1. AlI adsorbate on Ni₂Al₃(101̄1), Al-terminated: RPBE//rev-vdW-DF2 (remark: the same calculation in rev-vdW-DF2 missed its lab check on binding energies) harmonic free energy of adsorption at 10 Pa (200 °C) -0.94 eV, harmonic free energy of adsorption at 10 Pa (300 °C) -0.70 eV, harmonic free energy of adsorption at 10 Pa (400 °C) -0.45 eV
2. CH₂CHCCH on Rh(100): r2SCAN+rVV10//rev-vdW-DF2 (remark: the same calculation in rev-vdW-DF2 missed its lab check on binding energies) harmonic free energy of adsorption at 10 Pa (200 °C) -3.21 eV, harmonic free energy of adsorption at 10 Pa (300 °C) -2.91 eV, harmonic free energy of adsorption at 10 Pa (400 °C) -2.61 eV
3. Al(acac)I2 on the Al-terminated NiAl(100) slab, acac: acetylacetonate: RPBE//rev-vdW-DF2 (remark: the same calculation in rev-vdW-DF2 missed its lab check on binding energies) harmonic free energy of adsorption at 10 Pa (200 °C) -0.21 eV, harmonic free energy of adsorption at 10 Pa (300 °C) 0.11 eV, harmonic free energy of adsorption at 10 Pa (400 °C) 0.42 eV
4. AlCl adsorbed on Al/Cu-terminated θ-CuAl2(101): rev-vdW-DF2 (remark: this method missed its lab check on binding energies) harmonic free energy of adsorption at 10 Pa (200 °C) -0.75 eV, harmonic free energy of adsorption at 10 Pa (300 °C) -0.52 eV, harmonic free energy of adsorption at 10 Pa (400 °C) -0.29 eV
5. Al(hfac)Cl2 adsorbed on Al/Cu-terminated η2-CuAl(001) (axes b < c < a), hfac: hexafluoroacetylacetonate: optB88-vdW//rev-vdW-DF2 (remark: the same calculation in rev-vdW-DF2 missed its lab check on binding energies) harmonic free energy of adsorption at 10 Pa (200 °C) -1.94 eV, harmonic free energy of adsorption at 10 Pa (300 °C) -1.63 eV, harmonic free energy of adsorption at 10 Pa (400 °C) -1.33 eV
6. Al(N(CH₃)₂)F₂ adsorbate on the Al-terminated ZrAl₃(110) surface (D0₂₃ structure): rev-vdW-DF2 (remark: this method missed its lab check on binding energies) harmonic free energy of adsorption at 10 Pa (200 °C) -1.24 eV, harmonic free energy of adsorption at 10 Pa (300 °C) -0.96 eV, harmonic free energy of adsorption at 10 Pa (400 °C) -0.67 eV
7. cyclo[C(CH₃)CH₂CH₂CH₂CH](ads) on HfSi(210) (Si-terminated, axis convention b < c < a): r2SCAN+rVV10//rev-vdW-DF2 (remark: the same calculation in rev-vdW-DF2 missed its lab check on binding energies) harmonic free energy of adsorption at 10 Pa (200 °C) 0.29 eV, harmonic free energy of adsorption at 10 Pa (300 °C) 0.54 eV, harmonic free energy of adsorption at 10 Pa (400 °C) 0.80 eV
8. CH₃CH₂CCH on Co/Si-terminated CoSi₂(110): RPBE//rev-vdW-DF2 (remark: the same calculation in rev-vdW-DF2 missed its lab check on binding energies) harmonic free energy of adsorption at 10 Pa (200 °C) -0.25 eV, harmonic free energy of adsorption at 10 Pa (300 °C) 0.03 eV, harmonic free energy of adsorption at 10 Pa (400 °C) 0.32 eV
9. SiCl3CH3 adsorbed on Si/Ti-terminated Ti5Si3(0001): optB88-vdW//rev-vdW-DF2 (remark: the same calculation in rev-vdW-DF2 missed its lab check on binding energies; the program warned about an electronic state) harmonic free energy of adsorption at 10 Pa (200 °C) 0.21 eV, harmonic free energy of adsorption at 10 Pa (300 °C) 0.46 eV, harmonic free energy of adsorption at 10 Pa (400 °C) 0.72 eV
10. CH₃NC(CH₃)NCH₂ on Al/Ru-terminated RuAl(110): r2SCAN+rVV10//rev-vdW-DF2 (remark: the same calculation in rev-vdW-DF2 missed its lab check on binding energies; the slab's lower magnetic state isn't used) harmonic free energy of adsorption at 10 Pa (200 °C) -2.07 eV, harmonic free energy of adsorption at 10 Pa (300 °C) -1.76 eV, harmonic free energy of adsorption at 10 Pa (400 °C) -1.46 eV
11. Si/Ti-terminated C54-TiSi₂(131) (axes a < b < c) with adsorbed cyclo[CH₂CH₂CH₂CH₂CH₂CH₂]: optB88-vdW//rev-vdW-DF2 (remark: the same calculation in rev-vdW-DF2 missed its lab check on binding energies) harmonic free energy of adsorption at 10 Pa (200 °C) 0.28 eV, harmonic free energy of adsorption at 10 Pa (300 °C) 0.51 eV, harmonic free energy of adsorption at 10 Pa (400 °C) 0.74 eV
12. surface-bound Ir(C₂H₄)₂(acac) on Ir(100), acac: acetylacetonate: rev-vdW-DF2 (remark: this method missed its lab check on binding energies) harmonic free energy of adsorption at 10 Pa (200 °C) -2.08 eV, harmonic free energy of adsorption at 10 Pa (300 °C) -1.74 eV, harmonic free energy of adsorption at 10 Pa (400 °C) -1.42 eV
13. SiFI₃ adsorbate on Mo₅Si₃(110), Si-terminated: rev-vdW-DF2 (remark: this method missed its lab check on binding energies) harmonic free energy of adsorption at 10 Pa (200 °C) 0.53 eV, harmonic free energy of adsorption at 10 Pa (300 °C) 0.79 eV, harmonic free energy of adsorption at 10 Pa (400 °C) 1.05 eV